Simulation summary

| formula | system | theory | remark | out-of-plane IR intensity per cell [km/mol] |
|---|---|---|---|---|
| SiO$_{2}$(101) (α-cristobalite, 4.9 single silanols/nm²) | band of the bend of CH bonded to two C and Hf (mixed with the C-C stretch of CH bonded to two C and Hf; the 3rd highest in wavenumber of 5 such; 8 modes per cell) at the reacting site after the step O-Hf(C5H5)2Cl* + H2O → O-Hf(C5H5)2(OH)* + HCl (earlier: HfCp2Cl2 binds at O-H and loses Cl as HCl), slab model with a cell area of 1.6 nm² | r2SCAN+rVV10 | not checked against measurements; the product may have lower forms | 91 |